First-principles data

Compound & Space group & Method & Result \\
\hline
GaCuHf & P6_3mc, no. 186 & r2SCAN & electrons per atom (filled shells, Hf 5d) 3.1; band centre from the Fermi level (filled shells, Hf 5d) -2.46 eV; electrons per atom (filled shells, Cu 3d) 9.6; band centre from the Fermi level (filled shells, Cu 3d) -3.68 eV; electrons per atom (filled shells, Ga 4s) 1.2; band centre from the Fermi level (filled shells, Ga 4s) -7.06 eV \\
BeTlCsBr4 & P2_1/m, no. 11 & r²SCAN+rVV10 & electrons per atom (filled shells, Cs 5p) 6.0; band centre from the valence band top (filled shells, Cs 5p) -6.97 eV; electrons per atom (filled shells, Tl 6s) 1.9; band centre from the valence band top (filled shells, Tl 6s) -3.19 eV; electrons per atom (filled shells, Tl 6p) 0.8; electrons per atom (filled shells, Br 4p) 5.4 \\